formula & case & method & remark & log10 of the rate of passing over the activation barrier in s⁻¹ per available site, gas reactant at 1 Torr, 25 °C & log10 of the rate of passing over the activation barrier in s⁻¹ per available site, gas reactant at 1 Torr, 250 °C & log10 of the rate of passing over the activation barrier in s⁻¹ per available site, gas reactant at 1 Torr, 600 °C & log10(k/s⁻¹) from the adsorbed state at 25 °C \\
\hline
amorphous SiO$_2$ (4.1 OH/nm²) & etch step (*O)Si(OH)3 + H2O(g) → *OH + Si(OH)4(g) (H2O breaking the last Si-O back bond, with a neighbouring group of the surface as the proton's relay; once the site has reacted with 1 H2O), 1.45 nm² cell, Si site starting with 1.61, 1.62, 1.63 and 1.64 Å bonds to O & transition-state theory on RPBE//r²SCAN+rVV10 & r2SCAN+rVV10 missed its lab check on barriers; one patch of a glass that a learned potential made; one site of one small amorphous model; the products lie above the transition state; the surface is metastable, as it has a lower form & -16.3 & -8.9 & -4.8 & -8.0 \\